Computed values

the reaction Si3H8* → SiH3SiH2SiH2* + H* on Si-terminated TaSi2(10-12) precovered with 3.9 N(CH3)2 per nm², 1.53 nm² cell by RPBE//rev-vdW-DF2 (remark: the surface itself rearranges; the layer rearranges into a higher form than its reference, and a lower one may exist; any barrier to entering the layer is left out) => E_TS relative to the gas-phase reactant 2.33 eV
the reaction Ir(CH2CHCH2)(CO)3* → Ir(CH2CHCH)(CO)3* + H* on Ir(211) precovered with 5.5 H per nm², 1.82 nm² cell by rev-vdW-DF2 (remark: this method missed its lab check on clean surfaces' barriers) => E_TS relative to the gas-phase reactant -2.40 eV
Al(C2H5)3(ads) → Al(C2H5)2(ads) + C2H5(ads) on the Al-terminated (110) surface of Al3Ta at a N(CH3)2 precoverage of 2.9 nm⁻², slab area 1.4 × 10⁻¹⁴ cm² per cell by rev-vdW-DF2 (remark: this method missed its lab check on clean surfaces' barriers; the layer rearranges into a higher form than its reference, and a lower one may exist; any barrier to entering the layer is left out) => E_TS relative to the gas-phase reactant -0.47 eV
reaction AlH3(N(CH3)3)* → AlH2(N(CH3)3)* + H* on Al-terminated Al3Ti(110) precovered with 15.0 F per nm², slab area 1.4 × 10⁻¹⁴ cm² per cell by rev-vdW-DF2 (remark: this method missed its lab check on clean surfaces' barriers; the layer has a lower arrangement that the search missed; the barrier may be far too high, as the path may not begin at the reactant's lowest pose; the surface itself rearranges; counts from the reactant's rearranged layer; the top may be too high, as its layer is in a higher form than the reactant's; may include a further rebuilding of the surface; any barrier to entering the layer is left out) => E_TS relative to the gas-phase reactant 0.16 eV
reaction Si2H6* → SiH3SiH2* + H* on Si-terminated NbSi2(10-12) precovered with 7.8 CH3 per nm², slab area 1.53 × 10⁻¹⁴ cm² per cell by rev-vdW-DF2 (remark: this method missed its lab check on clean surfaces' barriers; the surface itself rearranges; the layer rearranges into a higher form than its reference, and a lower one may exist; may include a further rebuilding of the surface; any barrier to entering the layer is left out; only an estimate, as no saddle converged) => E_TS relative to the gas-phase reactant -0.10 eV
the reaction MoO2Cl2* → MoO2Cl* + Cl* on Mo(321) precovered with 5.4 Al per nm², 1.11 nm² cell by optB88-vdW//rev-vdW-DF2 (remark: the same calculation in rev-vdW-DF2 missed its lab check on clean surfaces' barriers) => E_TS relative to the gas-phase reactant -4.82 eV
the reaction MoO2Br2* → MoO2Br* + Br* on Si-terminated tetragonal MoSi2(112) precovered with 16.9 Si per nm², 1.24 nm² cell by optB88-vdW//rev-vdW-DF2 (remark: the same calculation in rev-vdW-DF2 missed its lab check on clean surfaces' barriers; the layer has a lower arrangement that the search missed; the surface itself rearranges; counts from the reactant's rearranged layer; the top may be too high, as its layer is in a higher form than the reactant's) => E_TS relative to the gas-phase reactant -2.53 eV, E_TS(covered) − E_TS(clean), both relative to the gas phase 0.41 eV
surface reaction Ru(dmpd)2* -> Ru(CH3C(CH2)CHC(CH2)CH2)(dmpd)* + H* over the (10-15) facet of Ru precovered with 5.9 CO per nm², 1.69 nm² cell, dmpd: 2,4-dimethylpentadienyl by RPBE//rev-vdW-DF2 (remark: any barrier to entering the layer is left out) => E_TS relative to the gas-phase reactant 1.83 eV
reaction Rh(CH2CHCH2)(CO)2* → Rh(CO)2* + CH2CHCH2* on Si-terminated MnP-type RhSi(011) (axes b < a < c) precovered with 12.6 H per nm², slab area 1.58 × 10⁻¹⁴ cm² per cell by RPBE//rev-vdW-DF2 (remark: the surface itself rearranges; the layer rearranges into a higher form than its reference, and a lower one may exist; only an estimate, as no saddle converged) => E_TS relative to the gas-phase reactant 0.72 eV, E_TS(covered) − E_TS(clean), both relative to the gas phase 1.90 eV
the reaction NiCp(NO)* → Ni(Cp)* + NO* on Si-terminated NiSi2(111) precovered with 7.8 Cl per nm², 1.15 nm² cell by optB88-vdW//rev-vdW-DF2 (remark: the same calculation in rev-vdW-DF2 missed its lab check on clean surfaces' barriers; the surface itself rearranges; the layer rearranges into a higher form than its reference, and a lower one may exist; any barrier to entering the layer is left out; only an estimate, as no saddle converged) => E_TS relative to the gas-phase reactant 0.38 eV
reaction Al(CH3)3* → Al(CH3)2* + CH3* on Al-terminated γ-TiAl(110) precovered with 17.5 F per nm², slab area 1.37 × 10⁻¹⁴ cm² per cell by optB88-vdW//rev-vdW-DF2 (remark: the same calculation in rev-vdW-DF2 missed its lab check on clean surfaces' barriers; the layer has a lower arrangement that the search missed; the barrier may be too high, as the path starts above the reactants' lowest state; the surface itself rearranges; the search may have missed a lower arrangement of the layer; may include a further rebuilding of the surface; any barrier to entering the layer is left out) => E_TS relative to the gas-phase reactant -0.37 eV
reaction Ni(iPr-dad)2* → Ni(CH3CH(CH3)NCHCHNC(CH3)CH3)(iPr-dad)* + H* on Ni/Si-terminated NiSi(111) precovered with 3.9 Cl per nm², 1.54 nm² cell, iPr-dad: 1,4-diisopropyl-1,4-diazabutadiene by r²SCAN+rVV10//rev-vdW-DF2 (remark: the same calculation in rev-vdW-DF2 missed its lab check on clean surfaces' barriers; the layer rearranges into a higher form than its reference, and a lower one may exist; the search may have missed a lower arrangement of the layer; any barrier to entering the layer is left out) => E_TS relative to the gas-phase reactant -1.22 eV
reaction Ru(dmbd)(CO)3* → Ru(CH3C(CH2)C(CH2)CH2)(CO)3* + H* on Al-terminated RuAl(100) precovered with 1.9 CH3CH(CH2)CH3 per nm², 1.61 nm² cell, dmbd: 2,3-dimethylbutadiene by optB88-vdW//rev-vdW-DF2 (remark: the same calculation in rev-vdW-DF2 missed its lab check on clean surfaces' barriers; any barrier to entering the layer is left out; DFT didn't follow the whole path) => E_TS relative to the gas-phase reactant -0.32 eV
reaction Cu(P(CH3)3)(Cp)* → Cu(P(CH3)3)* + (Cp)* on Al-terminated θ-CuAl2(001) precovered with 21.9 Cu per nm², slab area 1.83 × 10⁻¹⁴ cm² per cell by RPBE//rev-vdW-DF2 (remark: the layer has a lower arrangement that the search missed; the saddle has no imaginary mode on a rigid slab; the layer is metastable) => E_TS relative to the gas-phase reactant -0.77 eV, E_TS(covered) − E_TS(clean), both relative to the gas phase -0.31 eV
conversion of adsorbed (CH3)3CNH2 to adsorbed CH3C(CH2)(CH3)NH2 plus adsorbed hydrogen on Rh(111) covered beforehand by 1.3 hfac per nm², 1.57 nm² cell, hfac: hexafluoroacetylacetonate by RPBE//rev-vdW-DF2 (remark: any barrier to entering the layer is left out) => E_TS relative to the gas-phase reactant 0.42 eV
SiH2I2* → SiHI2* + H* on Cl-precovered, Si-terminated Mo3Si(110) (8.9 Cl/nm²), slab area 1.35 × 10⁻¹⁴ cm² per cell by optB88-vdW//rev-vdW-DF2 (remark: the same calculation in rev-vdW-DF2 missed its lab check on clean surfaces' barriers; the barrier may be too high, as the path starts above the reactants' lowest state; the surface itself rearranges; the layer rearranges into a higher form than its reference, and a lower one may exist) => E_TS relative to the gas-phase reactant 2.18 eV
elementary step WCl5* → WCl4* + Cl* on the Si termination of tetragonal WSi2(112) at 7.2 nm⁻² H precoverage, slab area 1.24 × 10⁻¹⁴ cm² per cell by optB88-vdW//rev-vdW-DF2 (remark: the same calculation in rev-vdW-DF2 missed its lab check on clean surfaces' barriers; the surface itself rearranges; the layer rearranges into a higher form than its reference, and a lower one may exist) => E_TS relative to the gas-phase reactant -1.26 eV, E_TS(covered) − E_TS(clean), both relative to the gas phase 1.54 eV
Cl loss from adsorbed NiCl2 to give NiCl* and Cl* on the Al/Ni termination of NiAl(110) in the presence of preadsorbed Ni (22.4 atoms nm⁻²), slab area 0.94 × 10⁻¹⁴ cm² per cell by optB88-vdW//rev-vdW-DF2 (remark: the same calculation in rev-vdW-DF2 missed its lab check on clean surfaces' barriers; the saddle has no imaginary mode on a rigid slab; the surface itself rearranges; the program warned about an electronic state; the layer rearranges into a higher form than its reference, and a lower one may exist; the saddle is mainly another motion than the bond's breaking) => E_TS relative to the gas-phase reactant -3.82 eV, E_TS(covered) − E_TS(clean), both relative to the gas phase -0.95 eV
the reaction Ni(CH2CHCH2)(Cp)* → Ni(CH2CHCH)(Cp)* + H* on Ni-terminated δ-Ni2Si(100) (axes b < a < c) precovered with 7.6 H per nm², 1.05 nm² cell by r²SCAN+rVV10//rev-vdW-DF2 (remark: the same calculation in rev-vdW-DF2 missed its lab check on clean surfaces' barriers; the barrier may be too high, as the path starts above the reactants' lowest state; the layer rearranges into a higher form than its reference, and a lower one may exist) => E_TS relative to the gas-phase reactant -1.25 eV
reaction Pt(CH3)3(Cp)* → Pt(cyclo[CCHCHCHCH])(CH3)3* + H* on Si-terminated PtSi(011) (axes b < a < c) precovered with 2.5 H per nm², slab area 1.58 × 10⁻¹⁴ cm² per cell by RPBE//rev-vdW-DF2 (remark: any barrier to entering the layer is left out) => E_TS relative to the gas-phase reactant 1.06 eV
dissociation of adsorbed AlI3 into adsorbed AlI2 and I on Al/Ir-terminated IrAl(110) with 3.9 preadsorbed Al atoms per nm², slab area 1.02 × 10⁻¹⁴ cm² per cell by r²SCAN+rVV10//rev-vdW-DF2 (remark: the same calculation in rev-vdW-DF2 missed its lab check on clean surfaces' barriers) => E_TS relative to the gas-phase reactant -2.68 eV, E_TS(covered) − E_TS(clean), both relative to the gas phase 0.91 eV